{"formula": "sublimation of 1/4 Nb₄F₂₀(s) to NbF₅(g)", "case": "crystal of discrete molecules packed in C2/m, 1 f.u. in the primitive cell", "xc": "rev-vdW-DF2", "remark": "this method missed its lab check on differences between like compounds; probably too high, as the crystal has no thermal expansion or disorder", "S_gas − S_solid at 298 K and 1 bar [J/(mol K)]": 183}
{"formula": "GaP", "case": "C on the Ga site, charge state +1", "xc": "HSE06 hybrid DFT", "C self-force constant (same in all directions) [eV/Å²]": 13.8}